Calculated properties

1. In2SiS3 [P-1]: DFT-LDA orientationally averaged effective hole mass (harmonic average) 0.535 m_0
2. CaPb2SnS4 [P2/m]: HSE06 hybrid DFT orientationally averaged effective hole mass (harmonic average) 0.098 m_0